Mg2Zn4SeS4Te (space group Cm, No. 8) / GGA-PBEsol / average electron effective mass: 0.16 m0
SrCa3Ag3Pd (space group Pmm2, No. 25) / r2SCAN meta-GGA / E_f: -0.35 eV/atom
Ir2InGa (space group P4/mmm), (110) surface, 10.5 Å film / GGA-PBEsol / E_surf: 1.70 J/m²
VNi12Ga3 (space group P4/mmm, No. 123) / r2SCAN meta-GGA (remark: doubtful) / E_f: -0.28 eV/atom
La3Ni2Ge2(100) (space group Immm, No. 71), 6.4-Å-thick slab / HSE06 hybrid DFT / computed band-gap energy: 0.00 eV
RuFeSi (space group Cmcm), (100) surface, 7.6 Å film / DFT-LDA / workfunction: 5.33 eV
TlAlI4 (space group P2_1/c, No. 14), neutral iodine vacancy (V_I) (site 1 of 4), simulation box of 24 atoms / HSE06 hybrid DFT / computed largest gap near EF: 1.887 eV / computed energy separation between the highest filled and lowest empty states: 1.887 eV / total spin moment ms of the cell: 1 Bohr magnetons / maximum spin magnetic moment on a single atom: 0.309 Bohr magnetons
ordered CaSe0.8Te0.2 (space group I4/m, No. 87) / optB86b-vdW (remark: doubtful) / average electron effective mass: 0.39 m0